Crystal; Symmetry; Case; Theory; Remark; Result
2×1-reconstructed Si(100) slab with both atoms of every dimer singly Cl-terminated; -; "F atom (bonded to Si of the surface; 1.4 Å below the adsorbate-free surface's top heavy atom) of reacted XeF2 (split into Xe (with no bond to the surface) and 2 × F (on Si)), coverage 0.85 per nm²"; PBEsol ΔSCF on r²SCAN+rVV10 geometries; "its lab check passed, but had no case like this; other products may be lower"; BE(F 1s) relative to E_vac of the surface prior to adsorption (single-line experimental calibration) 691.45 eV
the gas-phase dissociation Ir(allyl)(CO)⁺ → Ir(allyl)⁺ + CO; -; -; ωB97M-V//ωB97X-D3(BJ); not checked against measurements; dissociation energy at 0 K 2.02 eV
As2Se3 (amorphous); -; reaction As-As + H2O → As-OH + H-As of one molecule with one As-As bond, at one 2.52 Å bond picked for a low transition state, with the attacked As bonded to 2 Se and 1 As, and the leaving As to 2 Se and 1 As at angles of 86° and 96° to the bond; r²SCAN+rVV10; "a learned potential made the glass; other bonds change too; includes a lasting rearrangement of the glass"; change in zero-point energy on reaction (from the free molecule and the empty glass) -0.01 eV
cubic diindium trioxide; -; phosphorus atom occupying an indium lattice site, charge +2, on the In site with 6 O at 2.13 to 2.23 Å, atom: O with 1 P at 1.56 Å, 1.6 Å from the defect; HSE06 ΔSCF on r²SCAN geometries; such values missed their lab check; ΔEB(O 1s) relative to the perfect crystal 1.86 eV
elementary step SiFCH3* + * → SiCH3* + F* on C54-TiSi2(111) with Si termination; -; -; rev-vdW-DF2; this method missed its lab check; energy barrier for the surface reaction from the adsorbed initial state 0.76 eV
clean (0001) surface of ruthenium; -; "C atom (in C2H5; bonded to 3 H and C; one of 2 alike) of the adsorbed product of the step ZnEt* → Zn* + Et* (earlier: ZnEt2 dissociates at its bond to Et), coverage 0.99 per nm²"; r²SCAN on r²SCAN+rVV10 geometries; the product may have lower forms; "Bader effective charge of carbon in the ground state -0.01 e; atoms-in-molecules (AIM) charge on C with the core vacancy present and its charge counted -1.07 e; core-hole-induced increase in the adsorbate's Bader electron count (overestimates CT) 0.64"
C(ads) on Rh(211); -; -; rev-vdW-DF2; this method missed its lab check; formation energy ΔEf with respect to gaseous CH4 and H2 0.93 eV
gas-phase dissociative electron attachment e⁻ + ZrCl2(NEt2) → ZrCl(NEt2)⁻ + Cl; -; -; B2GP-PLYP-D3(BJ)//ωB97X-D3(BJ); not checked against measurements; 0 K thermochemical threshold energy 4.68 eV
zinc monoxide (ZnO); P63mc; cadmium replacing zinc at the prismatic stacking fault on the (11-20) plane, with a shift of 1/2[1-101], charge 0; DFT-r2SCAN; -; "Q_Bader(Cd), site nearest the fault plane 1.21 e; distance between cadmium and its closest atom, for Cd on the site nearest the fault plane 2.115 Å; Bader charge of Cd far from the fault 1.22 e; nearest-neighbor distance of Cd far from the fault 2.162 Å; relaxation volume far from the fault 7.6 Å³"
tetragonal (P42/nmc) phase of ZrO2 doped with Y on 6.25% of cation sites, with 1.56% of the O sites vacant for charge compensation; -; stress-free, one quasi-random Zr30Y2O63 cell; r²SCAN+rVV10; -; "ECN(Y) 7.7; mean bond length of yttrium atoms 2.314 Å; ECN(Zr) 6.8; mean bond length of zirconium atoms 2.159 Å; ECN(O) 3.4; mean bond length of oxygen atoms 2.167 Å"
free-standing pristine h-BN monolayer with one V adatom; -; where it lands; r²SCAN+rVV10; this method missed its lab check; d⊥ from the sheet mid-plane 2.28 Å
PdAl; P213; chlorine atom occupying an aluminum lattice site; DFT-r2SCAN; -; "Ω_rel (supercell size: 216 sites) 7.0 Å³; shortest defect–Pd distance 2.65 Å; Bader charge on the Cl point-defect atom -0.53 e"
wurtzite ZnO containing 50 at.% magnesium relative to total cations; -; (0001) film at -2% biaxial strain, one quasi-random Zn24Mg24O48 cell; DFT-PBEsol; not checked against measurements; stiffened longitudinal acoustic velocity along c 7.40 km/s
CO adsorbed on the (111) facet of CoSi2 with Si as the terminating layer; -; -; detailed balance with unit sticking on optB88-vdW//rev-vdW-DF2; the same calculation in rev-vdW-DF2 missed its lab check on binding energies; "log10 k_des(200 °C) in s⁻¹ 1.3; log10 k_des(300 °C) in s⁻¹ 3.9; log10 k_des(400 °C) in s⁻¹ 5.6"
the gas-phase dissociative ionization e⁻ + n-C6H14 → nBu + C2H5⁺ + 2 e⁻; -; parent molecule: hexane; ωB97M-V//ωB97X-D3(BJ); -; 0 K thermochemical threshold energy 11.72 eV
fluorinated (-111) facet of m-ZrO2 carrying 18.0 F per square nanometre; -; ligand transfer F* + Hacac → acac* + HF, which hands acac to a top Zr atom (originally bonded to 5 F and 3 O), 1.33 nm² cell; r²SCAN+rVV10; "other bonds change too; the starting site has a lower form; the surface is metastable, as it has a lower form"; zero-point energy correction to the reaction energy, from separated reactants to separated products -0.04 eV